{"formula": "tetragonal AlHg2AgS4", "sg": "I-42m, no. 121", "case": "Ag vacancy defect (v(Ag))", "xc": "DD-RSH-CAM", "remark": "further charges may be stable", "transition level above valence band (+1/-1) [eV]": 0.69, "transition level below conduction band (+1/-1) [eV]": 1.30}